First-principles data

Compound; Symmetry; Theory; Result
HfScAu₈Zn₂; No. 2; PET-OMat-S (machine-learned potential); bulk modulus 120 GPa
BeAgVO₄; No. 82; HSE06; electron band mass 1.83 m_e
RbC; P-62m; r2SCAN; mean atomic volume 27.4 A^3/atom
Pd₃AgCu₂; No. 164; r2SCAN; "ab-plane electron-phonon resistivity at 300 K 3.253 μΩ-cm; 300 K lattice-scattering resistivity along c 3.140 μΩ-cm; EPC constant λ 0.126; electron MFP at 300 K 33.26 nm"